Calculated properties

Al₃InZn₂O₈ in Cm / MACE-MPA-0+D3(BJ) (machine-learned potential) / formation energy per atom -2.46 eV/atom
Ca₃GeS in Pm3̄m / MACE-MPA-0 (machine-learned potential) / formation energy per atom -0.92 eV/atom
InTlN₂ in P3m1 / DFT (PBEsol) / formation energy per atom 0.40 eV/atom
Na9Pb4 in Cmcm / r2SCAN+rVV10 / formation energy per atom -0.23 eV/atom; vs measured: Na9Pb4 (P63/mmc): formation enthalpy -272 kJ/mol, or -0.217 eV/atom (298 K)
Pb₂SbCl in P3m1 / DFT (PBE) / formation energy per atom -0.40 eV/atom
trigonal Mg₃As₂ / r2SCAN meta-GGA / formation energy per atom -0.77 eV/atom; vs measured: Mg3As2 (phase not stated): formation enthalpy -88.8 kcal/mol (298 K)
Zn₃CdS₃Se in R3m / SevenNet-0 (machine-learned potential) / formation energy per atom -0.73 eV/atom
ScAsO₄ in I4̄ / r2SCAN meta-GGA / formation energy per atom -2.33 eV/atom